Simulation summary

## ZnGeN₂ [P2₁/c]
DFT (r2SCAN) results
highest lattice vibrational frequency: 817 1/cm
highest LO phonon frequency at Γ: 817 1/cm
first moment of the normalized phonon density of states: 408 1/cm
Debye temperature Θ_D based on the mean phonon frequency ⟨ω⟩: 782 K
widest phononic band gap: 45 1/cm
ZPE: 75.8 meV/atom